Calculated properties

crystalline InGaZnO4 (R3m) at a substitutional Al doping level of 3.1×10²¹/cm³ (In-site fraction 25%) (crystal with Ga and Zn in separate layers, periodic array of neutral dopants, at the undoped r2SCAN lattice, no spin-orbit coupling) was studied in HSE06 on r2SCAN geometries (remark: not checked against measurements), where its impurity scattering potential for electrons (rms matrix element times cell volume) at q = 1.12 Å⁻¹ and 2.69 eV from the conduction band edge equals 20 eV Å³.

The point defect K_Al in zinc-blende aluminum arsenide [F-43m] was studied in DD-RSH-CAM (remark: not converged with the cell's size; a less sure level), where its (+/0) level relative to the valence band maximum equals 0.53 eV and its (+/0) level's depth below the conduction band minimum equals 1.71 eV.